Calculated properties

hcp Rh (P63/mmc), +0.8% uniaxial strain along [11-20]
functional: DFT (PBEsol)
average DOS within approximately ±0.2 eV of the Fermi level: 1.733 states/eV per atom
E(ε) − E(0): 1.015 meV/atom
uniaxial stress (tension positive): 2.975 GPa

TaPBr, sheet
functional: DFT (PBE)
computed bandgap: 0.00 eV

rhombohedral CdScAlO$_{4}$ (R3m)
functional: MACE-MPA-0+D3(BJ) (machine-learned potential)
heat of formation: -2.52 eV/atom

monoclinic Pt$_{2}$Pb$_{7}$Sn (Cm)
functional: DFT (PBEsol)
remark: doubtful: the k-mesh, or the interpolation on it, may be too coarse
average DOS within approximately ±0.2 eV of the Fermi level: 0.533 states/eV per atom

Si3Ge3N8 (P-6)
functional: DFT-LDA
computed bandgap: 3.31 eV

trigonal InGaSb$_{2}$ (P3m1)
functional: SevenNet-0 (machine-learned potential)
remark: without LO-TO splitting
maximum zone-center phonon frequency (no LO-TO splitting): 171 1/cm

rhombohedral Ti$_{2}$Ni$_{2}$AlSb (R3m)
functional: DFT (PBEsol)
atomic volume: 16.0 A^3/atom

Sr2HfPbO6 (P4/mmm)
functional: SevenNet-0 (machine-learned potential)
atomic volume: 14.9 A^3/atom